According to DFT-PBEsol, zinc diffusion along the Σ=5 (001) twist boundary of face-centred cubic Cu (remark: the same calculation in r2SCAN missed its lab check) has a migration energy of the Zn–vacancy pair on Cu sites along [310] of 0.35 eV, a migration energy of the Zn–vacancy pair on Cu sites along [-130] of 0.34 eV, a Zn interstitial(cy) migration barrier along [310] of 0.34 eV and a Zn interstitial(cy) migration barrier along [-130] of 0.34 eV.